Simulation summary

At the DD-r2SCAN level, a vanadium substitutional on Y in cubic yttrium(III) oxide (at the Y site with 6 O neighbors (average distance 2.28 Å), spin moment 2 μB in the 0 charge state and 3 μB in the -1 charge state) (remark: the host also self-traps holes; such values missed their lab check) shows an emission width at 0 K (hole capture at charge -1) of 0.64 eV.
According to HISS, Sn on Ga's site next to a vacancy of Ga in zinc-blende GaAs (F-43m) (net spin 1 μB at charge -1 and 0 μB at charge -2) (remark: such values missed their lab check) has an emission width at 0 K (electron capture at charge -1) of 0.18 eV and an emission width at 0 K (hole capture at charge -2) of 0.10 eV.
At the HSE level, a C substitutional on O (C_O) in sapphire (aluminium oxide) (N↑ − N↓ equivalent to 2 μB at q = 0 and 1 μB at q = -1) (remark: such values missed their lab check) shows an emission width at 0 K (electron capture at charge 0) of 0.78 eV and an emission width at 0 K (hole capture at charge -1) of 0.76 eV.
According to HSE, a Fe substitutional on Ti (Fe_Ti) in anatase titanium(IV) oxide (N↑ − N↓ equivalent to 4 μB at q = 0 and 5 μB at q = -1) (remark: such values missed their lab check) has an emission width at 0 K (electron capture at charge 0) of 0.62 eV.
According to DD-r2SCAN, a complex of a Ti substitutional on Si and a Si vacancy (Ti_Si–V_Si) in 4H-carborundum (Si(h) and Si(k) sites, total magnetization 3 μ_B (q = -1) and 2 μ_B (q = -2)) (remark: the same atoms are lower as another defect; the spin is unsure; such values missed their lab check) has an emission width at 0 K (electron capture at charge -1) of 0.30 eV and an emission width at 0 K (hole capture at charge -2) of 0.36 eV.
At the HISS level, a Tc substitutional on Si (Tc_Si) in quartz (silicon(IV) oxide) (P3_221, No. 154) (N↑ − N↓ equivalent to 4 μB at q = -1 and 3 μB at q = -2) (remark: such values missed their lab check) shows an emission width at 0 K (hole capture at charge -2) of 0.57 eV.
At the HISS level, Al on Si's site next to Si on N's site in β-Si3N4 (P63/m) (on the N site with 3 Si neighbours at a mean 1.73 Å, net spin 0 μB at charge +2 and 1 μB at charge +1) (remark: it has rearranged away from the named sites; one charge is never the lowest (negative U); such values missed their lab check) shows an emission width at 0 K (electron capture at charge +2) of 0.54 eV.
At the HISS level, a C interstitial defect (C_i) in monoclinic zirconium oxide (N↑ − N↓ equivalent to 1 μB at q = +1 and 0 μB at q = 0) (remark: one charge is never the lowest (negative U); the host also self-traps holes; such values missed their lab check) shows an emission width at 0 K (hole capture at charge 0) of 0.67 eV.
At the HISS level, Be on Ga's site next to a vacancy of Ga in wurtzite GaN (P63mc) (net spin 2 μB at charge 0 and 3 μB at charge -1) (remark: the same atoms are lower as another defect; may be a broken-symmetry spin state; the spin is unsure; such values missed their lab check) shows an emission width at 0 K (hole capture at charge -1) of 0.43 eV.
At the HSE level, a C substitutional on B (C_B) in h-boron nitride (P6_3/mmc, No. 194) (N↑ − N↓ equivalent to 1 μB at q = 0 and 0 μB at q = -1) (remark: such values missed their lab check) shows an emission width at 0 K (hole capture at charge -1) of 0.65 eV.
According to HISS, a Fe substitutional on La (Fe_La) in hexagonal lanthanum(III) oxide (N↑ − N↓ equivalent to 5 μB at q = 0 and 4 μB at q = -1) (remark: one vibration describes it poorly; the host also self-traps holes; such values missed their lab check) has an emission width at 0 K (hole capture at charge -1) of 0.41 eV.
According to HISS, Pt on a lattice site (Pt_C) in cubic diamond (carbon) (total magnetization (μB): 0 for q = 0, 1 for q = -1, metastable minimum for q = -1) (remark: the spin is unsure; such values missed their lab check) has an emission width at 0 K (electron capture at charge 0) of 0.18 eV and an emission width at 0 K (hole capture at charge -1) of 0.20 eV.
According to HISS, a complex of a Li substitutional on Zn and a N substitutional on O (Li_Zn–N_O) in InGaZnO4 (indium gallium zinc oxide) (P2/m, No. 10) (ordered-cation model, O site with local environment Ga×2, Zn×2, mean 2.03 Å, N↑ − N↓ equivalent to 1 μB at q = -1 and 0 μB at q = -2) (remark: the pair isn't bound at some charges; such values missed their lab check) has an emission width at 0 K (hole capture at charge -2) of 0.49 eV.
According to DD-r2SCAN, an Ir substitutional on Ga (Ir_Ga) in beta-gallia (C2/m, No. 12) (at the Ga site with 6 O neighbors (average distance 2.00 Å), spin moment 1 μB in the +1 charge state and 0 μB in the 0 charge state) (remark: such values missed their lab check) has an emission width at 0 K (electron capture at charge +1) of 0.54 eV.
According to HISS, a complex of Ge on a lattice site and Zn on a lattice site (Ge_Si–Zn_Si) in c-elemental silicon (N↑ − N↓ equivalent to 1 μB at q = -1 and 0 μB at q = -2) (remark: such values missed their lab check) has an emission width at 0 K (electron capture at charge -1) of 0.18 eV and an emission width at 0 K (hole capture at charge -2) of 0.15 eV.